| Compound | Symmetry | Case | Method | Result |
|---|---|---|---|---|
| Al4IrRh3 | P4/mmm, #123 | - | LAK | D(E) averaged from about 0.2 eV below to about 0.2 eV above EF 0.257 states/eV per atom |
| germanium(II) telluride | R-3m, #166 | - | rVV10 | D(E) averaged from about 0.2 eV below to about 0.2 eV above EF 0.057 states/eV per atom |
| GaV2N | P6_3/mmc, #194 | - | HSE06 | D(E) averaged from about 0.2 eV below to about 0.2 eV above EF 0.537 states/eV per atom |
| Nb2TiMo | Cmm2 | on the lattice of Nb2WMo | r²SCAN | D(E) averaged from about 0.2 eV below to about 0.2 eV above EF 1.250 states/eV per atom; ⟨vF⟩ 3.511 10⁵ m/s; directionally averaged bare plasma frequency 5.965 eV; direction-averaged ρλ 6.517 10⁻¹⁶ Ω m² |
| GaCu2Mg | Fm-3m, #225 | - | r²SCAN | D(E) averaged from about 0.2 eV below to about 0.2 eV above EF 0.200 states/eV per atom; ⟨vF⟩ 12.81 10⁵ m/s; Voigt–Reuss–Hill shear modulus 42.85 GPa; E_Hill 113.1 GPa; elastic modulus C11 128.4 GPa; elastic modulus C12 92.21 GPa |
| NiCuSn | I4/mmm | on the lattice of AgCuSn | r²SCAN | D(E) averaged from about 0.2 eV below to about 0.2 eV above EF 0.669 states/eV per atom |
| TaW5 | Cmmm | - | WC | D(E) averaged from about 0.2 eV below to about 0.2 eV above EF 0.382 states/eV per atom |
| cobalt monoaluminide | P6/mmm, #191 | - | r²SCAN | D(E) averaged from about 0.2 eV below to about 0.2 eV above EF 0.729 states/eV per atom; DOS spin polarization near EF -48.97 %; maximum spin magnetic moment on a single atom 1.442 Bohr magnetons |
| RuIrGe2 | Pmc21 | - | HSE06 | D(E) averaged from about 0.2 eV below to about 0.2 eV above EF 0.176 states/eV per atom |
| MoPd5 | Cmmm | - | PBEsol | D(E) averaged from about 0.2 eV below to about 0.2 eV above EF 0.885 states/eV per atom; Voigt–Reuss–Hill shear modulus 91.07 GPa; E_Hill 240.2 GPa; Poisson's ratio (Voigt–Reuss–Hill average) 0.319; longitudinal wave velocity of the polycrystalline aggregate 5.360 km/s; vt (polycrystal) 2.764 km/s |
| ZnPtTi | P4/nmm, #129 | - | r²SCAN | D(E) averaged from about 0.2 eV below to about 0.2 eV above EF 0.536 states/eV per atom; directionally averaged bare plasma frequency 3.321 eV; ħω_p,ab 3.184 eV; Drude ħω_p (c-axis component) 3.578 eV; direction-averaged ρλ 17.10 10⁻¹⁶ Ω m²; resistivity–mean free path product in the basal plane 18.71 10⁻¹⁶ Ω m² |
| NiNbMo | Ima2, #46 | - | HSE06 | D(E) averaged from about 0.2 eV below to about 0.2 eV above EF 0.582 states/eV per atom |
| vanadium aluminium carbide MAX phase | P6_3/mmc, #194 | - | r²SCAN | D(E) averaged from about 0.2 eV below to about 0.2 eV above EF 0.543 states/eV per atom |
| Y2SbSe | P4/mmm, #123 | - | PBEsol | D(E) averaged from about 0.2 eV below to about 0.2 eV above EF 0.355 states/eV per atom; ⟨vF⟩ 7.136 10⁵ m/s; Voigt–Reuss–Hill shear modulus 42.79 GPa; E_Hill 107.7 GPa; elastic modulus C11 126.2 GPa; elastic modulus C12 74.87 GPa |
| GaAl2PBi2 | P3m1, #156 | - | MS2 | D(E) averaged from about 0.2 eV below to about 0.2 eV above EF 0.078 states/eV per atom |
| FeRuZrSc | F-43m, #216 | -2.25% biaxial strain in the (001) plane | LAK | D(E) averaged from about 0.2 eV below to about 0.2 eV above EF 0.437 states/eV per atom; ⟨vF⟩ 6.166 10⁵ m/s |
| Zr2InZn | P4/mmm | - | SG4 | D(E) averaged from about 0.2 eV below to about 0.2 eV above EF 0.861 states/eV per atom; ⟨vF⟩ 2.876 10⁵ m/s |
| SnNi2Sb | P-6m2, #187 | - | HSE06 | D(E) averaged from about 0.2 eV below to about 0.2 eV above EF 0.347 states/eV per atom; ⟨vF⟩ 8.920 10⁵ m/s; Voigt–Reuss–Hill shear modulus 51.45 GPa; E_Hill 136.2 GPa; elastic modulus C11 182.5 GPa; elastic modulus C12 109.8 GPa |
| B2 MnNi | - | +3% uniaxial strain along [111] | WC | D(E) averaged from about 0.2 eV below to about 0.2 eV above EF 0.781 states/eV per atom; ⟨vF⟩ 3.255 10⁵ m/s; DOS spin polarization near EF -60.41 %; maximum spin magnetic moment on a single atom 3.499 Bohr magnetons |
| titanium(II) telluride | P-6m2, #187 | - | vdW-DF2 | D(E) averaged from about 0.2 eV below to about 0.2 eV above EF 0.501 states/eV per atom; ⟨vF⟩ 1.641 10⁵ m/s |
| MgScAgNi | F-43m | - | SOGGA | D(E) averaged from about 0.2 eV below to about 0.2 eV above EF 0.683 states/eV per atom; ⟨vF⟩ 5.325 10⁵ m/s |
| Ge5C3 | Cm, #8 | - | v2-sregTM | D(E) averaged from about 0.2 eV below to about 0.2 eV above EF 0.107 states/eV per atom |
| Li3Au | Fm-3m | - | r²SCAN+D3(BJ)-ATM | D(E) averaged from about 0.2 eV below to about 0.2 eV above EF 0.301 states/eV per atom; ⟨vF⟩ 7.830 10⁵ m/s; directionally averaged bare plasma frequency 6.149 eV; direction-averaged ρλ 12.34 10⁻¹⁶ Ω m² |
| Rh2AlSc | Fm-3m, #225 | on the lattice of ScZrRh2 | r²SCAN | D(E) averaged from about 0.2 eV below to about 0.2 eV above EF 0.220 states/eV per atom; ⟨vF⟩ 4.432 10⁵ m/s |
| Zn3Hf | P4/mmm, #123 | - | PBEsol | D(E) averaged from about 0.2 eV below to about 0.2 eV above EF 0.427 states/eV per atom; Voigt–Reuss–Hill shear modulus 46.56 GPa; E_Hill 122.1 GPa; elastic modulus C11 140.3 GPa; elastic modulus C12 95.51 GPa; elastic modulus C13 91.99 GPa |
| vanadium(IV) sulfide | R3m, #160 | -3.6% uniaxial strain along [1-100], other dimensions held | rVV10 | D(E) averaged from about 0.2 eV below to about 0.2 eV above EF 0.469 states/eV per atom; ⟨vF⟩ 1.797 10⁵ m/s; DOS spin polarization near EF -43.64 %; maximum spin magnetic moment on a single atom 0.736 Bohr magnetons; strain energy per atom 12.65 meV/atom; uniaxial stress (tension positive) -6.562 GPa |
| Ni5Mo | Cmmm, #65 | - | r²SCAN | D(E) averaged from about 0.2 eV below to about 0.2 eV above EF 0.876 states/eV per atom |
| WRuO5 | Amm2, #38 | - | r²SCAN-L | D(E) averaged from about 0.2 eV below to about 0.2 eV above EF 0.250 states/eV per atom |
| TiWNbC3 | Amm2, #38 | - | r²SCAN | D(E) averaged from about 0.2 eV below to about 0.2 eV above EF 0.602 states/eV per atom; directionally averaged bare plasma frequency 3.583 eV; direction-averaged ρλ 11.75 10⁻¹⁶ Ω m² |
| ZrHf2CN | R3m, #160 | - | optB86b-vdW | D(E) averaged from about 0.2 eV below to about 0.2 eV above EF 0.671 states/eV per atom |
| AlSc3O | Pm-3m, #221 | on the lattice of Sc3GaO | LDA | D(E) averaged from about 0.2 eV below to about 0.2 eV above EF 0.628 states/eV per atom |
| AlIrCoTi | Pmmm, #47 | - | r²SCAN | D(E) averaged from about 0.2 eV below to about 0.2 eV above EF 0.328 states/eV per atom; ⟨vF⟩ 3.960 10⁵ m/s; DOS spin polarization near EF 90.91 %; maximum spin magnetic moment on a single atom 1.298 Bohr magnetons; directionally averaged bare plasma frequency 3.696 eV; direction-averaged ρλ 18.86 10⁻¹⁶ Ω m² |